DFT results

formula  space group  system  functional  remark  result
cubic SnPdRhHf  F-43m, no. 216  neutral Sn on the Rh site, 32-atom supercell, elemental reference states  HSE  doubtful: it includes the strain energy of another functional's geometry  formation enthalpy 3.06 eV
monoclinic SnInI3  C2/m, no. 12  -  PET-OMAD-S+D3(BJ) (machine-learned potential)  doubtful: it relaxed to a cell whose proportions differ from the given one's by over 8%  formation energy -0.76 eV per atom
rhombohedral Mn3Ta2Ge  R-3m, no. 166  -  LDA  -  D(E) averaged from about 0.4 eV below to about 0.4 eV above EF 1.068 states/eV per atom; degree of spin polarisation around EF 40.51 %; maximum site-projected spin moment 1.066 Bohr magnetons
Nb6PdGa  Pm-3  -  HSE  -  D(E) averaged from about 0.4 eV below to about 0.4 eV above EF 1.016 states/eV per atom
trigonal HgLiCsF6  P312, no. 149  -  r²SCAN  -  D(E) averaged from about 0.2 eV below to about 0.2 eV above EF 1.096 states/eV per atom
monoclinic Ga3Co6Fe(010) surface  P2_1/m, no. 11  t_film = 4.0 Å  GGA-PBEsol  -  net spin moment 1.04 μB/atom
TiAl2  Pmmn  (100) surface, 7.7 Å film  r²SCAN  -  specific surface energy 1.54 J m-2
YScN2  I41/amd  -  HSE  -  theoretical smallest direct gap 0.997 eV
monoclinic In2PtCa8(001) surface  C2/m, no. 12  t_film = 6.7 Å  AM05  -  work function Φ 2.00 eV
tetragonal SnGe2As4  P-42m, no. 111  -  HSE  -  theoretical largest spacing between adjacent energy levels near the Fermi level 0.580 eV; theoretical energy gap between occupied and unoccupied states 0.580 eV
vacancy-ordered double perovskite TiK2Cl6(111) surface  Fm-3m, no. 225  t_film = 5.6 Å  HISS  -  E_vac − E_VBM 8.35 eV
Ir3PtAl4  P4/mmm  (110) surface, 10.3 Å film  LDA  -  work function Φ 5.14 eV
TaRh2  Cmcm  (001) surface, 7.8 Å film  GGA-PBEsol  -  work function Φ 4.74 eV
MgIn2Ga9  P4/mmm  neutral In-on-Ga antisite (site 1 of 4), 24-atom cell, from the pure elements  GGA-PBEsol  -  formation enthalpy 0.26 eV
cubic BiAuAs(001) surface  P2_13, no. 198  t_film = 6.6 Å  r²SCAN  -  electron affinity χ 4.47 eV
tetragonal Rh5TiSc2B2  P4/mbm, no. 127  substitutional C on the B site, substitution level 1/8  HSE  doubtful: it includes the strain energy of another functional's geometry  substitution energy 2.47 eV
triclinic Pt3Ti2S5Se5  P1, no. 1  substitutional Sc on the Ti site (next to 3 S and 3 Se), substitution level 1/4  rVV10  -  substitution energy -0.78 eV
SrNb2V2O11  Cm  Hf substituting for V (site 1 of 2), 1 in 4  GGA-PBEsol  doubtful: two programs disagree under PBEsol  maximum site-projected spin moment 0.590 Bohr magnetons
BaPd2Al5  Immm  (100) surface, 10.4 Å film  GGA-PBEsol  -  work function Φ 3.92 eV
tetragonal CrTa2B2  P4/mbm, no. 127  substitutional Ti on the Cr site, substitution level 1/6  r²SCAN  -  lattice parameter a 5.946 Å; c lattice constant 3.231 Å; mean distance between the dopant and its 4 nearest neighbours 2.414 Å; lattice volume change on a per-atom basis 1.261 %
La3Ir3Ga2  P21/m  neutral La vacancy (8-fold site), 32-atom cell, from the pure elements  r2SCAN+SOC  doubtful: it includes the strain energy of another functional's geometry  formation enthalpy 3.35 eV
trigonal RuCrMo2N4  P3m1, no. 156  -  GGA-PBEsol  -  D(E) averaged from about 0.2 eV below to about 0.2 eV above EF 0.605 states/eV per atom
hexagonal Bi2GaZr3Ta3  P-62m, no. 189  -  SCAN  doubtful: the cell's symmetry or starting geometry may have kept it from a lower structure  D(E) averaged from about 0.4 eV below to about 0.4 eV above EF 0.877 states/eV per atom
YSc2Ni3  -  (110) film, about 9 Å thick, with Hf for the outermost Sc  HSE  -  D(E) averaged from about 0.2 eV below to about 0.2 eV above EF 0.559 states/eV per atom